DFT results

When CsZnI3 (C2/m) is calculated with PBEsol, the lowest optical phonon frequency at Γ (imaginary shown as negative) is 16.69 cm-1, the average electronic part of the relative permittivity is 3.761 and the polarization-averaged long-wavelength refractive index is 1.939.

When carbon at the nitrogen position in hexagonal La₄NS₃Cl₃ (P6₃mc, hexagonal) (sublattice concentration 1/4) is calculated with r2SCAN, the total spin magnetic moment of the cell is 1 μ_B and the maximum site-projected spin moment is 0.581 μ_B.